Task: estimate the HSE06 ΔSCF on r2SCAN geometries result for a Zn atom (neighbours O at 2.01, 2.04, 2.07, 2.15 and 2.27 Å; nearest metal Zn at 2.68 Å) in amorphous In-Zn oxide (In:Zn = 5:1) (defect-free, quenched sample 3) (remark: not checked against measurements; a learned potential made the glass).
Answer: core-electron binding energy shift ΔCEBE of Zn 2p from the Zn mean in the defect-free film 0.17 eV